{"compound": "Si₅GeN₈", "space_group": "Cc, monoclinic", "method": "AM05", "remark": "doubtful: it includes the strain energy of another functional's geometry", "ΔEf [eV atom⁻¹]": -1.1}
{"compound": "In₆Al₂As₅PSb₂", "space_group": "Imm2, orthorhombic", "method": "PBE", "ΔEf [eV atom⁻¹]": -0.2}
{"compound": "NiCuAl₃", "space_group": "P3m1, trigonal", "method": "LDA", "remark": "doubtful: it includes the strain energy of another functional's geometry", "ΔEf [eV atom⁻¹]": -0.5}
{"compound": "Cs₂CdHgF₆", "space_group": "Fm-3m, cubic", "method": "PBE+D3", "remark": "doubtful: it includes the strain energy of another functional's geometry", "ΔEf [eV atom⁻¹]": -2.3}